Formula & Symmetry & Case & Theory & Remark & Result \\
\hline
diffusion of the pair of substitutional As and a vacancy on Si sites along the Σ5 (210)[001] symmetric tilt grain boundary in diamond-cubic Si & - & in the 0 charge state & HSE06 & not checked against measurements & migration barrier E$_{m}$, [001] direction 2.04 eV; migration barrier E$_{m}$, [1$\bar{2}$0] direction 2.04 eV; lowest-direction migration energy relative to bulk 0.87 eV; migration barrier in the easiest direction minus the bulk's, plus the segregation energy -0.40 eV \\
molybdenum silicide MoSi$_{2}$ & I4/mmm, #139 & vacancy-assisted Au migration, substitutional on the Mo site, paired with V_Mo & optB86b-vdW on r²SCAN geometries & not checked against measurements; an upper bound; activation energies built on it missed their lab check & migration barrier within the (001) plane 5.84 eV; upper bound on the 3D migration barrier 6.89 eV; energy of the highest solute–vacancy exchange transition state above the lowest-energy solute–vacancy pair 2.22 eV \\
diffusion of the Ti vacancy along the metastable form of the coincidence interface of C54 TiSi2(001) with N-terminated wurtzite AlN(000-1) & - & lattice-matched with 4:9 surface cells at a relative rotation of 0.1°, AlN lattice strained 2.5% and 1.9%, lattice parameters ordered a < b < c & PBEsol & the same calculation in r2SCAN missed its lab check; an idealized interface; the clean interface may be only metastable & migration barrier E$_{m}$, [110] direction 2.18 eV; E$_{m}$ (in-plane, ⊥ [110]) 2.18 eV; lowest-direction migration energy relative to bulk -1.66 eV; migration barrier in the easiest direction minus the bulk's, plus the segregation energy -4.06 eV \\
diffusion of the interstitial Al in bulk rock-salt TiN & - & - & PBEsol & not checked against measurements & migration energy 1.89 eV \\
α-Al2O3 & R-3c & S migration by the vacancy mechanism, path: the lowest for long-range travel, on O's site, paired with a vacancy of O, charge +2 & r²SCAN & not checked against measurements & migration barrier 2.34 eV \\
zinc-blende GaAs & - & migration of the O interstitial, path: the lowest for long-range travel, charge 0 & r²SCAN & - & migration barrier 1.62 eV \\
hafnium silicide HfSi$_{2}$ & Cmcm, #63 & interstitial Hf (Hf$_{\mathrm{i}}$) & PBEsol & the same calculation in r2SCAN missed its lab check on diffusion in compounds; its lowest form is Hf on Si's site plus Si interstitial; a lower path may exist & E$_{m}$ (∥ a) 1.12 eV; sum of defect formation energy and migration barrier along a, stoichiometric crystal at 300 °C 7.32 eV; a-direction migration barrier E$_{m}$ (reference: lowest metastable intermediate on the path) 0.59 eV; E$_{TS}$ for migration along [100], with the unreconstructed defect as the energy zero 1.08 eV; migration barrier along b 4.17 eV; total diffusion barrier along the b axis including defect formation, at stoichiometry and 300 °C 10.37 eV \\
CuAl & C2/m & interstitial Al, cell with β = 125° & PBEsol & the same calculation in r2SCAN missed its lab check on diffusion in compounds; its lowest form is Al on Cu's site plus Cu interstitial & migration barrier along b 0.84 eV; total diffusion barrier along the b axis including defect formation, at stoichiometry and 300 °C 1.80 eV; b-direction migration barrier E$_{m}$ (reference: lowest metastable intermediate on the path) 0.24 eV; migration barrier along c 1.10 eV; c-axis diffusion activation energy Q, E$_{f}$ + E$_{m}$, stoichiometric composition at 300 °C 2.06 eV; c-direction migration barrier E$_{m}$ (reference: lowest metastable intermediate on the path) 0.51 eV \\